Simulation summary

Q: What does r2SCANh give for tetragonal Ag₁₅ZnGeP₁₅N₃₂ (I4̄)?
A: The E_form is -0.19 eV/atom.

Q: What does HSEsol give for triclinic Bi₂Mg₁₆Cd₇Te₂₃ (P1)?
A: The E_form is -0.78 eV/atom.

Q: What does r2SCAN+rVV10 give for tetragonal CsGaSb₄Si₂Se₁₂ (P4̄2c)?
A: The E_form is -0.52 eV/atom.

Task: estimate the OFR2 result for hexagonal TiAg₃ (P6₃/mmc).
Answer: E_form 0.05 eV/atom

Q: What does DFT-r2SCAN give for orthorhombic CaCu₂ (Imma)?
A: The E_form is -0.09 eV/atom.

Q: What does r2SCAN+rVV10 give for BaY2Sn2Se (Pmmn)?
A: The E_form is -1.35 eV/atom.

Task: estimate the DFT-r2SCAN result for orthorhombic La₁₇ScZn₁₇GeSi₁₈ (Pmm2).
Answer: E_form -0.71 eV/atom

Q: What does DFT-r2SCAN give for HfAuAl (F-43m)?
A: The E_form is -0.60 eV/atom.

Task: estimate the DFT-HSE06 result for rhombohedral CdZn₆O₇ (R3).
Answer: E_form -1.45 eV/atom

Task: estimate the r2SCAN+rVV10 result for monoclinic CsGe₂SiAsP₂ (C2/m).
Answer: E_form -0.29 eV/atom

Task: estimate the DFT-HSE06 result for monoclinic K₂LaTh₅O₁₁N (P2₁/m).
Answer: E_form -3.32 eV/atom

Q: What does DFT-r2SCAN give for monoclinic Ag₃BiCu₃O₈ (C2/m)?
A: The E_form is -0.54 eV/atom.

Task: estimate the DFT-HSE06 result for tetragonal CuZn₂AlS₄ (I4̄).
Answer: E_form -0.97 eV/atom

Q: What does DFT-PBEsol give for orthorhombic TbMoSi (Pmmn)?
A: The E_form is -0.57 eV/atom.

Q: What does DFT-r2SCAN give for rhombohedral Ni₃CuGa₃Al (R3)?
A: The E_form is -0.38 eV/atom.

Task: estimate the DFT-r2SCAN result for orthorhombic Li₃SbTe₃ (Pna2₁).
Answer: E_form -0.77 eV/atom

Task: estimate the r2SCAN+rVV10 result for tetragonal CsBa₄Ge₃ (I4/mcm).
Answer: E_form -0.52 eV/atom

Q: What does DFT-r2SCAN give for triclinic Mg₁₀In₂O₁₃ (P1̄) (treated as non-magnetic)?
A: The E_form is -2.69 eV/atom.

Q: What does r2SCAN+U give for monoclinic Fe₅O₈ (P2₁/c)?
A: The E_form is -1.56 eV/atom.

Task: estimate the r2SCAN+rVV10 result for trigonal GaCrS₃ (P3c1).
Answer: E_form -0.92 eV/atom

Q: What does DFT-r2SCAN give for trigonal Hf₆Cd₄Tl₂N₃ (P3̄m1)?
A: The E_form is -0.81 eV/atom.

Task: estimate the DFT-r2SCAN result for CaRh2Ga2 (Fddd).
Answer: E_form -0.76 eV/atom

Q: What does optB86b-vdW give for triclinic PbAu₈O₃(SeO₃)₇ (P1)?
A: The E_form is -0.47 eV/atom.

Q: What does DFT-r2SCAN give for HfCu2 (I4/mmm)?
A: The E_form is -0.13 eV/atom.